At the PBEsol level, the band of the Si-O stretch of OH bonded to Hf and Si (one mode per cell) at the reacting site after the step O-H* + HfBr4 → O-HfBr3* + HBr on hydroxylated α-cristobalite SiO2(101) (single silanols, 4.9 OH/nm²) (A_cell = 1.6 nm²) (remark: the product may have lower forms) shows a bond length averaged over the stretching bonds of 1.687 angstrom.